With r2SCAN+rVV10, we obtain for the reaction Zn-O + H2 → Zn-H + H-O of one molecule with one Zn-O bond in amorphous Zn2SiO4 (at one 3.4 Å bond picked for a low transition state, with the attacked Zn bonded to 3 O, and the leaving O to 1 Si and 1 Zn at angles of 107° and 120° to the bond) (remark: a learned potential made the glass; other bonds change too; reducing the cations instead may be far more favourable; the attacked bond doesn't fully break; counted from a lower form of the glass) a ZPE correction to the TS energy (relative to the gas-phase molecule and the empty glass) of 0.11 eV and a reaction-energy zero-point correction ΔZPE (free gas and pristine glass as reference) of 0.19 eV. With r2SCAN+rVV10, we obtain for the reaction Se-Se + H2 → Se-H + H-Se of one molecule with one Se-Se bond in amorphous As2Se3 (at one 2.37 Å bond picked as typical, with the attacked Se bonded to 1 Se and 1 As, and the leaving Se to 1 Se and 1 As at an angle of 101° to the bond) (remark: a learned potential made the glass; other bonds change too) a ZPE correction to the TS energy (relative to the gas-phase molecule and the empty glass) of 0.08 eV. Calculations on the reaction Si-N + HCl → Si-Cl + H-N of one molecule with one Si-N bond in amorphous Si4O5N2 (at one 1.73 Å bond picked as typical, with the attacked Si bonded to 2 O and 2 N, and the leaving N to 3 Si at angles of 123° and 125° to the bond) with r2SCAN+rVV10 (remark: a learned potential made the glass; rough, as the saddle's unstable mode wasn't resolved; the attacked bond doesn't fully break; a higher saddle may lie on the way) yield a ZPE correction to the TS energy (relative to the gas-phase molecule and the empty glass) of 0.04 eV. With r2SCAN+rVV10, we obtain for the reaction Al-O + H2 → Al-H + H-O of one molecule with one Al-O bond in amorphous phase of LaAlO3 (scission of one typical 1.78 Å bond, first shell of attacked Al: 4 O, of departing O: 2 Al + 1 La, O-centered angles involving this bond 114° and 122°) (remark: a learned potential made the glass; other bonds change too) a ZPE correction to the TS energy (relative to the gas-phase molecule and the empty glass) of 0.16 eV and a reaction-energy zero-point correction ΔZPE (free gas and pristine glass as reference) of 0.23 eV. With r2SCAN+rVV10, we obtain for the reaction Ge-Ge + H2O → Ge-OH + H-Ge of one molecule with one Ge-Ge bond in amorphous GeSe (at one 2.59 Å bond picked for a low transition state and for a low product, with the attacked Ge bonded to 2 Se and 1 Ge, and the leaving Ge to 3 Se and 1 Ge at angles of 107°, 116° and 122° to the bond) (remark: a learned potential made the glass; the highest of 2 saddles) a ZPE correction to the TS energy (relative to the gas-phase molecule and the empty glass) of 0.04 eV.